Formula; Space group; Functional; Result
Al3 Ca3 Si5 Sr1; Pmm2; r²SCAN; "r2SCAN superconducting gap anisotropy on the Fermi surface 76 %; intrinsic coherence length ξ0 from r²SCAN 88 nm; r2SCAN London penetration depth λL in the clean limit 74 nm; λ⟨ω²⟩ (r2SCAN) 273 meV²; r2SCAN logarithmically averaged phonon energy ħω_log 10.9 meV"
C10 Mo4 Sc4 Ta1 Ti1; R3m; r²SCAN; "r2SCAN superconducting gap anisotropy on the Fermi surface 52 %; intrinsic coherence length ξ0 from r²SCAN 3 nm; r2SCAN London penetration depth λL in the clean limit 102 nm; λ⟨ω²⟩ (r2SCAN) 2369 meV²; r2SCAN logarithmically averaged phonon energy ħω_log 24.2 meV; depairing current density Jd of the defect-free crystal 303 MA/cm²"
C4 N1 Nb5; P-6m2; r²SCAN; "r2SCAN superconducting gap anisotropy on the Fermi surface 51 %; intrinsic coherence length ξ0 from r²SCAN 61 nm; clean-limit London penetration depth 88 nm; λ⟨ω²⟩ (r2SCAN) 1103 meV²; r2SCAN logarithmically averaged phonon energy ħω_log 30.8 meV"
Mo2 Tc1; I4/mmm; r²SCAN; "r2SCAN superconducting gap anisotropy on the Fermi surface 48 %; intrinsic coherence length ξ0 from r²SCAN 24 nm; r2SCAN London penetration depth λL in the clean limit 33 nm; λ⟨ω²⟩ (r2SCAN) 420 meV²; r2SCAN logarithmically averaged phonon energy ħω_log 17.3 meV"
N1 O5 Sc6; Pmmm; r²SCAN; "r2SCAN superconducting gap anisotropy on the Fermi surface 76 %; intrinsic coherence length ξ0 from r²SCAN 40 nm; clean-limit London penetration depth 43 nm; λ⟨ω²⟩ (r2SCAN) 863 meV²; r2SCAN logarithmically averaged phonon energy ħω_log 23.7 meV"
C1 N2 Nb1 Ti2; R-3m; r²SCAN; "r2SCAN superconducting gap anisotropy on the Fermi surface 73 %; intrinsic coherence length ξ0 from r²SCAN 72 nm; r2SCAN London penetration depth λL in the clean limit 89 nm; λ⟨ω²⟩ (r2SCAN) 838 meV²; r2SCAN logarithmically averaged phonon energy ħω_log 29.0 meV"
HgMo6S8; R-3; r²SCAN; "r2SCAN superconducting gap anisotropy on the Fermi surface 25 %; intrinsic coherence length ξ0 from r²SCAN 4 nm; r2SCAN London penetration depth λL in the clean limit 196 nm; λ⟨ω²⟩ (r2SCAN) 483 meV²; r2SCAN logarithmically averaged phonon energy ħω_log 10.4 meV"
ordered Cu2Se2.5S0.5; Pmmn; r²SCAN; "r2SCAN superconducting gap anisotropy on the Fermi surface 34 %; intrinsic coherence length ξ0 from r²SCAN 88 nm; r2SCAN London penetration depth λL in the clean limit 84 nm; twice the first moment of the Eliashberg function α²F(ω) 136 meV²; r2SCAN logarithmically averaged phonon energy ħω_log 10.0 meV"
C1 N4 Nb1 Ti4; P6_3mc; r²SCAN; "r2SCAN superconducting gap anisotropy on the Fermi surface 41 %; intrinsic coherence length ξ0 from r²SCAN 18 nm; r2SCAN London penetration depth λL in the clean limit 69 nm; λ⟨ω²⟩ (r2SCAN) 1377 meV²; r2SCAN logarithmically averaged phonon energy ħω_log 33.0 meV"
Hf4S; P2/c; r²SCAN; "r2SCAN superconducting gap anisotropy on the Fermi surface 45 %; intrinsic coherence length ξ0 from r²SCAN 312 nm; r2SCAN London penetration depth λL in the clean limit 93 nm; twice the first moment of the Eliashberg function α²F(ω) 105 meV²; r2SCAN logarithmically averaged phonon energy ħω_log 11.0 meV"
Hf3 N6 Ta1 Ti2; R3m; r²SCAN; "r2SCAN superconducting gap anisotropy on the Fermi surface 44 %; intrinsic coherence length ξ0 from r²SCAN 43 nm; clean-limit London penetration depth 71 nm; λ⟨ω²⟩ (r2SCAN) 1051 meV²; r2SCAN logarithmically averaged phonon energy ħω_log 29.6 meV"
PrZn2; Imma; r²SCAN; "r2SCAN superconducting gap anisotropy on the Fermi surface 30 %; intrinsic coherence length ξ0 from r²SCAN 60 nm; r2SCAN London penetration depth λL in the clean limit 69 nm; λ⟨ω²⟩ (r2SCAN) 114 meV²; ωln 9.8 meV"